CaV2O6 (C2/m), neutral O vacancy (site 2 of 3), 27-atom cell, from the pure elements
functional: PBEsol
E_form: 4.83 eV

TaSnSe4 (P-3m1), neutral Sn vacancy (VSn), pure-element reservoirs, 24-atom supercell
functional: PBE+D3(BJ)
E_form: 3.59 eV

BiSb3Se3Te3 (Cm), neutral Sb on the Se site (SbSe) (next to 3 Sb), pure-element reservoirs, 30-atom supercell
functional: PET-OMat-S+D3(BJ) (machine-learned potential)
E_form: 0.66 eV

TiNbCN (R3m), neutral C vacancy (VC), pure-element reservoirs, 28-atom supercell
functional: PBEsol
E_form: 0.92 eV

Li2BaTa2O7 (I4/mmm), neutral Li vacancy, 24-atom cell, from the pure elements
functional: PET-OMat-S (machine-learned potential)
E_form: 4.36 eV

In4Ga4As7Sb (Amm2), neutral As vacancy (VAs) (site 3 of 5), pure-element reservoirs, 32-atom supercell
functional: r²SCAN+rVV10
remark: doubtful: it includes the strain energy of another functional's geometry
E_form: 3.08 eV

Co (Fm-3m), neutral H in an interstitial position (H_{i}), pure-element reservoirs, 27-atom supercell
functional: PBE
remark: doubtful: it includes the strain energy of another functional's geometry
E_form: 0.37 eV

CdIn2Se4 (P-42m), neutral Cd vacancy, 28-atom cell, from the pure elements
functional: SevenNet-l3i5 (machine-learned potential)
E_form: 2.51 eV

1T-TiS2, neutral Ti self-interstitial (Ti_{i}), 27-atom supercell at +1.5% equibiaxial strain parallel to (0001), Ti-rich growth conditions
functional: PBE+D3(BJ)
E_form: -3.04 eV

Na3BiO4 (P2/c), neutral O vacancy (VO) (4-fold site), pure-element reservoirs, 32-atom supercell
functional: MACE-MPA-0 (machine-learned potential)
E_form: 2.14 eV

Li3Au (Fm-3m), neutral Li vacancy (VLi) (next to 8 Li), 32-atom supercell, Au-rich conditions
functional: LDA
remark: doubtful: it includes the strain energy of another functional's geometry
E_form: 0.22 eV

Be2TaVB2 (P-6m2), neutral B vacancy, 24-atom cell, from the pure elements
functional: PBE
remark: doubtful: it includes the strain energy of another functional's geometry
E_form: 3.06 eV

Ba2HfZrO6 (P4/mmm), neutral Li in an interstitial position (Li_{i}), pure-element reservoirs, 30-atom supercell
functional: PBEsol
E_form: 1.69 eV

RbLaRu2O6 (P4/mmm), neutral O vacancy (VO) (site 1 of 3), pure-element reservoirs, 30-atom supercell
functional: PBE
E_form: 2.53 eV

Na2Sr2CS (P-6), neutral C self-interstitial (C_{i}), pure-element reservoirs, 36-atom supercell
functional: PBEsol
remark: doubtful
E_form: -0.65 eV

BaS2 (C2/c), neutral Ba vacancy (VBa), 24-atom supercell, S-rich conditions
functional: RPBE
remark: doubtful: it includes the strain energy of another functional's geometry
E_form: 1.83 eV

RbInS2 (I4/mcm), neutral S vacancy, 32-atom cell, from the pure elements
functional: PET-OMat-S (machine-learned potential)
E_form: 2.37 eV

GeSi4C4Sn (Cm), neutral Ge on the C site (GeC) (site 3 of 4), pure-element reservoirs, 30-atom supercell
functional: PBEsol
E_form: 3.52 eV

B20 NiSi (P213), neutral Ni vacancy, 32-atom cell, Ni-rich
functional: PBE
remark: doubtful: it includes the strain energy of another functional's geometry
E_form: 0.91 eV

CaPbTi2O6 (Pmm2), neutral O vacancy (VO) (site 1 of 4), pure-element reservoirs, 30-atom supercell
functional: PBEsol
E_form: 5.58 eV

Ga4SbAs3 (P-43m), neutral As on the Sb site (AsSb), pure-element reservoirs, 32-atom supercell
functional: r²SCAN
remark: doubtful: it includes the strain energy of another functional's geometry
E_form: -0.43 eV

TaWCN (Pmm2), neutral W vacancy (VW), pure-element reservoirs, 32-atom supercell
functional: SevenNet-l3i5 (machine-learned potential)
E_form: 2.03 eV

Ba3ZrTi2O9 (Amm2), neutral Zr-on-Ti antisite, 30-atom cell, from the pure elements
functional: MS2
remark: doubtful: it includes the strain energy of another functional's geometry
E_form: -0.94 eV

YScAlN3 (P3m1), neutral N vacancy (next to 3 Sc and 3 Y), 24-atom cell, from the pure elements
functional: revPBE
remark: doubtful: it includes the strain energy of another functional's geometry
E_form: 3.56 eV